## (101)-oriented alpha-cristobalite SiO2 with 4.9 Q3 Si-OH surface sites per nm², band of the N-H stretch of NH bonded to C and Hf (one mode per cell) at the reacting site after the step O-HfCl3* + MeNH2 → O-HfCl2(NHMe)* + HCl (earlier: HfCl4 binds at O-H and loses Cl as HCl), 1.6 nm² cell
DFT-PBEsol results
remark: not checked against measurements; another conformer than in r2SCAN+rVV10; the product may have lower forms; rough, from few k-points
infrared intensity (per cell, summed over both in-plane directions): 15 km/mol

## bare Ge(100), with buckled dimers (p(2×2)), band of the antisymmetric deformation of CH3 bonded to C (mixed with the antisymmetric deformation of CH3 bonded to N; scissor of CH2 bonded to C and N; 9 modes per cell) at the reacting site after the step Hf(NEtMe)4 → Hf(NEtMe)3* + NEtMe*, 1.3 nm² cell
r2SCAN+rVV10 results
remark: not checked against measurements; the product may have lower forms
infrared intensity (per cell, field normal to the surface): 14 km/mol

## Al(111) (clean), band of the antisymmetric C-H stretch of CH3 bonded to N (4 modes per cell) at the reacting site before the step SiMe3* → SiMe2* + Me* (earlier: SiMe3(NMe2) dissociates at its bond to NMe2), 1.1 nm² cell
rev-vdW-DF2 results
remark: not checked against measurements
infrared intensity (per cell, field normal to the surface): 9.7 km/mol

## NH2/NH-terminated β-Si3N4(0001) (6.0 NH2 nm⁻², 6.0 NH nm⁻²), band of the scissor of NH2 bonded to Hf and N (mixed with the scissor of NH2 bonded to Hf and Si; one mode per cell) at the reacting site after the step N-HfCl3* + N2H4 → N-HfCl2(NHNH2)* + HCl (earlier: HfCl4 binds at N-H and loses Cl as HCl), 1.5 nm² cell
r2SCAN+rVV10 results
remark: not checked against measurements; the product may have lower forms
infrared intensity (per cell, field normal to the surface): 7.3 km/mol

## Si0.5Ge0.5(100)-(2×1) with the single dangling bond of every dimer atom passivated by H, band of the symmetric Hf-N stretch of N bonded to two C and Hf (mixed with the rock of CH3 bonded to N; symmetric N-C stretch of CH3 bonded to N; one mode per cell) at the reacting site after the step Si-H* + Hf(NMe2)4 → Si-Hf(NMe2)3* + HNMe2, 1.2 nm² cell
rev-vdW-DF2 results
remark: not checked against measurements; one random arrangement of the alloy; the product may have lower forms
infrared intensity (per cell, field normal to the surface): 2.6 km/mol

## Ru(0001) (clean), band of the umbrella of CH3 bonded to Al (one mode per cell) at the reacting site after the step AlMe2(OiPr) → AlMe(OiPr)* + Me*, 1.0 nm² cell
rev-vdW-DF2 results
remark: not checked against measurements; the product may have lower forms
infrared intensity (per cell, field normal to the surface): 3.1 km/mol

## Si(111) covered with hydrogen except at the reacting site, band of the Si-Si stretch of SiH bonded to two Cl and Si (mixed with the symmetric Si-Cl stretch of Cl bonded to Si; motion of the slab's own bonds; one mode per cell) at the reacting site after the step SiH2Cl2(g) → SiHCl2* + H* (at two neighbouring top atoms (bare Si and bare Si)), 1.2 nm² cell
rev-vdW-DF2 results
remark: not checked against measurements; the product may have lower forms; less sure, as it couples to atoms that were held
infrared intensity (per cell, field normal to the surface): 2.2 km/mol

## Mo(110) (clean), band of the bend of CH bonded to two C and Ru (mixed with the bend of CH bonded to two C and two Mo; the 6th highest in wavenumber of 6 such; 4 modes per cell) at the reacting site after the step RuCp2 → Ru(C5H5)* + C5H5*, 1.1 nm² cell
r2SCAN+rVV10 results
remark: not checked against measurements; the product may have lower forms
infrared intensity (per cell, field normal to the surface): 56 km/mol

## bare W(110), band of the Mo-F stretch of F bonded to Mo and W (mixed with the W-F stretch of F bonded to Mo and W; 2 modes per cell) at the reacting site after the step MoF6 → MoF5* + F*, 1.1 nm² cell
rev-vdW-DF2 results
remark: not checked against measurements; the product may have lower forms
infrared intensity (per cell, field normal to the surface): 5.0 km/mol

## AlN(10-10), with one OH on each top Al and one H on each top N, band of the O-H stretch of weakly hydrogen-bonded OH bonded to Al (3 modes per cell) at the reacting site before the step O-H* + SiMe3(NMe2) → O-SiMe3* + HNMe2, 0.9 nm² cell
DFT-PBEsol results
remark: not checked against measurements
infrared intensity (per cell, field normal to the surface): 37 km/mol

## hydroxylated monoclinic HfO2(-111), with 2.3 terminal OH and 2.3 bridging OH per nm², band of the bend of OH bonded to two Hf (the 4th highest in wavenumber of 7 such; one mode per cell) at the reacting site before the step O-H* + O-Hf(OH)3* → (O)2Hf(OH)2* + H2O (earlier: HfCl4 binds at O-H and loses Cl as HCl, then H2O replaces the grafted group's Cl with OH, releasing HCl (three times)), 1.3 nm² cell
r2SCAN+rVV10 results
remark: not checked against measurements
infrared intensity (per cell, field normal to the surface): 69 km/mol

## amorphous InGaZnO4 with 6.9 OH per nm², band of the Ga-O stretch of OH bonded to Ga (one mode per cell) at the reacting site after the step O-H* + O-ZnEt* → (O)2Zn* + C2H6 (earlier: ZnEt2 binds at O-H and loses Et as C2H6), 1.2 nm² cell
DFT-PBEsol results
remark: not checked against measurements; one small patch, and a learned potential made the glass; the product may have lower forms
infrared intensity (per cell, field normal to the surface): 1.4 km/mol

## bare In2O3(111) (bixbyite, Ia-3), band of the antisymmetric In-O stretch of O bonded to Hf and three In (mixed with the In-O stretch of O bonded to Hf and two In; one mode per cell) at the reacting site after the step HfCl4 → HfCl3* + Cl*, 1.8 nm² cell
DFT-PBEsol results
remark: not checked against measurements; the product may have lower forms; less sure, as it couples to atoms that were held
infrared intensity (per cell, field normal to the surface): 6.4 km/mol

## Co(0001) (clean), band of the skeletal bend at C bonded to two C, Co and N (the 3rd highest in wavenumber of 3 such; one mode per cell) at the reacting site after the step aniline → NHPh* + H* (aniline dissociates at a bond to H), 0.8 nm² cell
DFT-PBEsol results
remark: not checked against measurements; the product may have lower forms
infrared intensity (per cell, field normal to the surface): 0.4 km/mol

## (2×2)-O/Ir(111), 0.25 ML in fcc hollow sites, band of the bend of CH bonded to two C and Ru (mixed with the C-C stretch of CH bonded to two C and Ru; C-C stretch of CH2 bonded to two C; the highest in wavenumber of 6 such; one mode per cell) at the reacting site after the step Ru(EtCp)2 → C14H17Ru* + H* (Ru(EtCp)2 dissociates at a C-H bond of an ethyl's CH3), 1.0 nm² cell
DFT-PBEsol results
remark: not checked against measurements; the product may have lower forms
infrared intensity (per cell, field normal to the surface): 0.6 km/mol

## hydroxylated α-Al2O3(0001), with 15.3 bridging OH per nm², band of the bend of OH bonded to two Al (mixed with the rock of CH3 bonded to Si; the 3rd highest in wavenumber of 3 such; 3 modes per cell) at the reacting site before the step O-SiMe3* + AlMe3 → O-AlMe2* + SiMe4 (earlier: SiMe3(NMe2) binds at O-H and loses NMe2 as HNMe2), 1.4 nm² cell
r2SCAN+rVV10 results
remark: not checked against measurements
infrared intensity (per cell, field normal to the surface): 22 km/mol